Simulation summary

displacement of 2 H2O from [Cu(H2O)6]²⁺(aq) by C2H2N3⁻(aq) to form [Cu(C2H2N3)(H2O)4]⁺(aq), ligand, in any protonation state: 1,2,3-triazole
functional: r2SCAN-D4/SMD//B3LYP-D4 with 12 explicit outer waters
remark: the same calculation in ωB97M-V/SMD missed its lab check; the method's mean absolute error on like measurements is 1.9 log units
common logarithm of the equilibrium binding constant at 25 °C: 8.8

initially bare TiN(100), then modified (N replaced by O: 8.4 per nm²), recoil ejection of Ti from the surface, kick along the outward normal to the Ti atom, which has 2 Ti-N and 3 Ti-O bonds to the surface and lies 0.36 Å below the highest atom, 0.71 nm² cell at 0 K, one trajectory after a recoil of 6.922 eV
functional: r2SCAN molecular dynamics
atomic-sphere magnetic moment of the Ti at t = 10.02 fs: 0.94 μ_B
atomic-sphere magnetic moment of the Ti at t = 21.41 fs: 1.54 μ_B
atomic-sphere magnetic moment of the Ti at t = 34.43 fs: 1.89 μ_B
atomic-sphere magnetic moment of the Ti at t = 47.39 fs: 2.13 μ_B
atomic-sphere magnetic moment of the Ti at t = 67.04 fs: 2.34 μ_B
atomic-sphere magnetic moment of the Ti at t = 86.69 fs: 2.39 μ_B

Cl_i in amorphous InGaZnO4 generated with a cooling rate of 3 K/ps, site where the -1 charge state is a chloride anion, Cl coordinated to one Zn at 2.56 Å and two In at 2.62 and 3.00 Å, EF at the conduction band edge, with respect to 1/2 Cl2
functional: HSE06
remark: a learned potential made the glass; not checked against measurements; one site in one model
defect formation energy E^f[X^q] for q = -1: -0.48 eV

a-Al2O3 (7.2 OH/nm²), O atom (bonded to C, and to Al of the surface) of intact adsorbed CoCp(CO)2, adsorbed at a surface density of 0.90 × 10¹⁴ per cm²
functional: PBEsol ΔSCF on r2SCAN+rVV10 geometries
remark: its lab check passed, but had no case like this; one small patch, and a learned potential made the glass; the surface is metastable, as it has a lower form
O 1s XPS binding energy referred to the vacuum level of the surface before adsorption and calibrated to a single measured peak: 539.19 eV
O 1s binding energy shift relative to the substrate peak: 3.15 eV